First-principles data

Cs5AuBi2 in R-3m | r2SCAN+rVV10 shifted to the HSE06 gap | long-wavelength limit of the optical refractive index n∞ 2.78 | high-frequency relative permittivity 7.70 | refractive index at 589 nm 4.09 | long-wavelength refractive-index anisotropy 0.526 | Δn at 589 nm 1.986 | lowest photon energy with direct absorption coefficient α_dir ≥ 1 μm⁻¹ 1.63 eV
Co5NiIr6 in No. 71 | DFT-r2SCAN | maximum integrated spin magnetization within an atomic sphere 2.12 μ_B